First-principles data

[HSE06 ΔSCF on r2SCAN+rVV10 geometries] β-phase Ga₂O₃ (010) facet with a hydroxyl layer of 5.8 terminally bound and 5.8 bridge-bonded OH per nm², surface Ga atom (bonded to 5 O, and to O of the adsorbate; 1.8 Å below the adsorbate-free surface's top heavy atom) beside intact adsorbed HCOOH, θ = 0.73 nm⁻² (remark: its lab check passed, but had no case like this; partly dissociated, with a bond stretched by over 18%; at best metastable, as a reacted form is lower): ΔE_B(Ga 2p3/2) relative to the substrate line = 0.20 eV